First-principles data

gaseous LaCp3(PMe3) by PBE0-D3(BJ) => shortest La–C bond distance between the central atom and a ligand 2.818 Å, d_max(La-C), center to ligand 2.859 Å, La-P bond distance, center to ligand 3.067 Å, IAO atomic charge at the La centre 0.96 e, central-atom La charge from Bader charge analysis 1.84 e